DFT results

[r2SCAN meta-GGA] tetragonal Al₄Pt₂Ru₂Co (I4/mmm): formation energy = -0.7 eV/atom
[HSE06 hybrid DFT] CuZnGa2Si3BN8 (Pc): formation energy = -0.8 eV/atom
[r²SCAN+rVV10] CsCuTe (Cmcm): formation energy = -0.6 eV/atom
[r2SCAN meta-GGA] tetragonal ThCo₂KN₂ (P4₂/mcm): formation energy = -0.4 eV/atom